{"compound": "monoclinic HfO2", "space_group": "P21/c", "system": "Re on Hf's site, net spin 0 μB at charge -3 and 1 μB at charge -4, in a metastable form at charge -3", "method": "DD-r2SCAN", "remark": "one charge is never the lowest (negative U); a lower electronic state was found; such barriers missed their lab check, and real ones can be far lower", "classical capture barrier from the configuration-coordinate curves (electron capture at charge -3) [eV]": 0.16, "Marcus capture barrier (electron capture at charge -3) [eV]": 0.16}